First-principles data

phonons alone in r2SCAN, at 300 K predicts that ScAlB4 (space group Cmmm) (spin-orbit: if heavy) has a phonon-limited electrical resistivity at room temperature of 12.42 uOhm cm and an electron λ_mfp (300 K, r2SCAN, any SOC correction applied) of 17.4 nm.